Simulation summary

Compound  Symmetry  Case  Functional  Remark  Bulk-normalized conductivity (CRTA, same τ as bulk)
RuSi  Pm-3m  free-standing 1.09 nm thick (111) film, 13 atomic layers, both faces Si-terminated, 300 K, current along [1-21]  PBEsol + non-self-consistent spin-orbit coupling on rescaled r2SCAN geometries  not checked against measurements  0.916